[CCSD(T)//ωB97X-D3(BJ)] Si(SiH3)⁻ + H dissociation channel of electron attachment to an isolated SiH3SiH molecule (remark: not checked against measurements): thermochemical reaction threshold ΔE(0 K) = 1.44 eV
[ωB97M-V//ωB97X-D3(BJ)] gas-phase dissociative ionization e⁻ + PdMe → Pd + CH3⁺ + 2 e⁻ (remark: not checked against measurements): thermochemical reaction threshold ΔE(0 K) = 11.40 eV
[PBE0-D3(BJ)//ωB97X-D3(BJ)] gas-phase dissociative ionization e⁻ + WF5(OiPr) → WF5 + OiPr⁺ (rearranged) + 2 e⁻ (remark: not checked against measurements): thermochemical reaction threshold ΔE(0 K) = 9.59 eV
[r2SCAN-D4//ωB97X-D3(BJ)] gas-phase dissociative ionization e⁻ + Ni(CO)3(thf) → Ni(CO)3⁺ + THF + 2 e⁻, thf: tetrahydrofuran (remark: not checked against measurements; the double hybrid and the other functionals disagree): thermochemical reaction threshold ΔE(0 K) = 9.23 eV
[CCSD(T)//ωB97X-D3(BJ)] gas-phase dissociative ionization e⁻ + EtCHO → CH3CH2CO⁺ + H + 2 e⁻, parent molecule: propanal: thermochemical reaction threshold ΔE(0 K) = 10.53 eV
[ωB97M-V//ωB97X-D3(BJ)] dissociative electron attachment to gas-phase SiFBr2 yielding F⁻ and SiBr2 (remark: not checked against measurements): thermochemical reaction threshold ΔE(0 K) = 1.17 eV
[B2GP-PLYP-D3(BJ)//ωB97X-D3(BJ)] gas-phase ion-pair formation e⁻ + MgCl(NHtBu) → MgCl⁻ + NHtBu⁺ (rearranged) + e⁻ (remark: not checked against measurements): thermochemical reaction threshold ΔE(0 K) = 6.71 eV
[ωB97M-V//ωB97X-D3(BJ)] electron-impact fragmentation of ZnHF gas into the cation ZnF⁺ and the atomic anion H⁻ (remark: not checked against measurements): thermochemical reaction threshold ΔE(0 K) = 12.11 eV
[ωB97M-V//ωB97X-D3(BJ)] Fe(CO)4⁻ + Cl dissociation channel of electron attachment to an isolated FeCl(CO)4 molecule (remark: not checked against measurements): thermochemical reaction threshold ΔE(0 K) = 1.32 eV
[ωB97M-V//ωB97X-D3(BJ)] gas-phase reaction e + Sn(OH) → OH⁺ + Sn + 2e (remark: not checked against measurements; an atom's spin-orbit lowering may be too small): thermochemical reaction threshold ΔE(0 K) = 16.69 eV
[r2SCAN-D4//ωB97X-D3(BJ)] gas-phase dissociative electron attachment e⁻ + i-C3F7OCH3 → CF3CF(O)CF3⁻ + CH3, parent molecule: heptafluoroisopropyl methyl ether (remark: not checked against measurements): thermochemical reaction threshold ΔE(0 K) = -0.83 eV
[ωB97M-V//ωB97X-D3(BJ)] gas-phase dissociative ionization e⁻ + GeMeI2 → GeI2⁺ + CH3 + 2 e⁻ (remark: not checked against measurements): thermochemical reaction threshold ΔE(0 K) = 10.40 eV
[r2SCAN-D4//ωB97X-D3(BJ)] gas-phase dissociative ionization e⁻ + MoCpMe → MoCp⁺ + CH3 + 2 e⁻ (remark: not checked against measurements): thermochemical reaction threshold ΔE(0 K) = 8.75 eV
[B2GP-PLYP-D3(BJ)//ωB97X-D3(BJ)] the gas-phase ion-pair formation e⁻ + Rh(CO)(PMe3) → Rh(PMe3)⁻ + CO⁺ + e⁻ (remark: not checked against measurements): thermochemical reaction threshold ΔE(0 K) = 15.31 eV
[ωB97M-V//ωB97X-D3(BJ)] the gas-phase dissociative electron attachment e⁻ + AlMe2Cl → AlMe2 + Cl⁻ (remark: not checked against measurements): thermochemical reaction threshold ΔE(0 K) = 1.78 eV
[CCSD(T)//ωB97X-D3(BJ)] the gas-phase ion-pair formation e⁻ + disilazane → NSi2H6⁺ (rearranged) + H⁻ + e⁻ (remark: not checked against measurements): thermochemical reaction threshold ΔE(0 K) = 9.74 eV
[ωB97M-V//ωB97X-D3(BJ)] the gas-phase dissociative ionization e⁻ + IrS3 → IrS2 + S⁺ + 2 e⁻ (remark: not checked against measurements; spin-contaminated): thermochemical reaction threshold ΔE(0 K) = 14.01 eV
[B2GP-PLYP-D3(BJ)//ωB97X-D3(BJ)] gas-phase ion-pair formation e⁻ + SiMe2(OtBu) → SiMe2⁻ + OtBu⁺ (rearranged) + e⁻ (remark: not checked against measurements): thermochemical reaction threshold ΔE(0 K) = 9.31 eV
[B2GP-PLYP-D3(BJ)//ωB97X-D3(BJ)] Te–Cl bond cleavage on electron attachment to gas-phase TeCl giving Cl⁻ and neutral Te (remark: not checked against measurements): thermochemical reaction threshold ΔE(0 K) = -0.94 eV
[ωB97M-V//ωB97X-D3(BJ)] gas-phase dissociative electron attachment e⁻ + TiPhCl3 → TiPhCl2 + Cl⁻ (remark: not checked against measurements): thermochemical reaction threshold ΔE(0 K) = 0.39 eV
[ωB97M-V//ωB97X-D3(BJ)] the gas-phase dissociative electron attachment e⁻ + ZnH(OH) → ZnH + OH⁻ (remark: not checked against measurements): thermochemical reaction threshold ΔE(0 K) = 2.64 eV
[B2GP-PLYP-D3(BJ)//ωB97X-D3(BJ)] gas-phase dissociative electron attachment e⁻ + W(NMe2) → W⁻ + NMe2 (remark: not checked against measurements): thermochemical reaction threshold ΔE(0 K) = 2.76 eV
[B2GP-PLYP-D3(BJ)//ωB97X-D3(BJ)] dissociative ionization of gaseous RhI(CO)2 by electron impact to give RhI(CO) + CO⁺ + 2 e⁻ (remark: not checked against measurements; a ground state's spin is unsure): thermochemical reaction threshold ΔE(0 K) = 16.23 eV
[CCSD(T)//ωB97X-D3(BJ)] I⁺ fragment ion production via e⁻ + CHClI → CHCl + I⁺ + 2e⁻ in the gas phase (remark: not checked against measurements; a ground state's spin is unsure; spin-contaminated): thermochemical reaction threshold ΔE(0 K) = 12.57 eV
[PBE0-D3(BJ)//ωB97X-D3(BJ)] gas-phase ion-pair formation e⁻ + MoCp2H → MoCpH⁺ + Cp⁻ + e⁻ (remark: not checked against measurements): thermochemical reaction threshold ΔE(0 K) = 9.43 eV
[ωB97M-V//ωB97X-D3(BJ)] SO⁻ + Cl dissociation channel of electron attachment to an isolated SOCl molecule (remark: not checked against measurements): thermochemical reaction threshold ΔE(0 K) = 1.25 eV
[B2GP-PLYP-D3(BJ)//ωB97X-D3(BJ)] the gas-phase dissociative ionization e⁻ + CH2FCN → CH2FC⁺ (rearranged) + N + 2 e⁻, parent molecule: fluoroacetonitrile (remark: this method's mean absolute error is over its lab check's limit): thermochemical reaction threshold ΔE(0 K) = 15.49 eV
[ωB97M-V//ωB97X-D3(BJ)] dissociative electron attachment to gas-phase SeHBr yielding H⁻ and SeBr (remark: not checked against measurements): thermochemical reaction threshold ΔE(0 K) = 2.19 eV
[r2SCAN-D4//ωB97X-D3(BJ)] gas-phase dissociative electron attachment e⁻ + PtMe2(cod) → PtMe(cod)⁻ (rearranged) + CH3, cod: 1,5-cyclooctadiene (remark: not checked against measurements): thermochemical reaction threshold ΔE(0 K) = 1.77 eV
[CCSD(T)//ωB97X-D3(BJ)] the gas-phase ion-pair formation e⁻ + ZnFBr → ZnF⁺ + Br⁻ + e⁻ (remark: not checked against measurements): thermochemical reaction threshold ΔE(0 K) = 9.99 eV
[B2GP-PLYP-D3(BJ)//ωB97X-D3(BJ)] gas-phase dissociative ionization e⁻ + Ge(OMe)4 → Ge(OMe)3⁺ + OCH3 + 2 e⁻ (remark: not checked against measurements): thermochemical reaction threshold ΔE(0 K) = 10.89 eV
[B2GP-PLYP-D3(BJ)//ωB97X-D3(BJ)] the gas-phase ion-pair formation e⁻ + InMe2(NEt2) → InMe2⁻ + NEt2⁺ (rearranged) + e⁻ (remark: not checked against measurements): thermochemical reaction threshold ΔE(0 K) = 6.55 eV